Task: estimate the ωB97M-V//ωB97X-D3(BJ) result for gaseous La(OEt)3 (name: triethoxolanthanum) (remark: not checked against measurements).
Answer: IE_v 9.03 eV, adiabatic ionization energy 8.07 eV, vertical electron affinity 0.26 eV, EA (adiabatic) 0.35 eV and anion VDE 0.49 eV

Task: estimate the optB86b-vdW result for a bilayer of GaSe-type Ga2SeTe (Se-Ga-Ga-Te from the bottom) on SnSe2 in AbC BaaB stacking (stacking notation starts at the bottom, capitals mark anions, common in-plane lattice imposed on the layers) (remark: not checked against measurements; rough, as the gap is nearly or fully closed; sensitive to the choice of valence shells).
Answer: energy relative to AbC AccA stacking 0.05 meV per unit cell and vertical distance between the nearest atomic planes of adjacent layers 3.048 Å

Task: estimate the transition-state theory on HSE06-D3(BJ)//r2SCAN+rVV10 result for the reaction H2(g) + Cl* → H* + HCl(g) (exchange with a surface group; the molecule's H atom bonds to the surface group's Cl atom, and the rest of the molecule stays on the surface) at a surface In atom on otherwise clean InN(10-10) surface (neighbouring N capped by H, 1.61 nm² simulation cell) (remark: not checked against measurements; the products lie above the transition state; the saddle may be that of another motion).
Answer: lg(r/s⁻¹) per free surface site, gas → TS, 1 Torr, 400 °C -3.8, lg(r/s⁻¹) per free surface site, gas → TS, 1 Torr, 550 °C -2.4 and lg(r/s⁻¹) per free surface site, gas → TS, 1 Torr, 700 °C -1.4

Q: What does HSE06 + transition-state theory with a kT/h prefactor give for an unsaturated Si bond (back bonds to two Si and one O) near SiO2/Si(001), model 3 (0.7 Å into the Si from interface 2, total charge 0, reaction: Si-H + H′2 → Si-H′ + HH′) (remark: one path at one site in one model; this method missed its lab check)?
A: The log10(k_f/s⁻¹) with zero-point energy correction at 125 °C is -4.4 and the log10(k_f/s⁻¹) with zero-point energy correction at 400 °C is 2.9.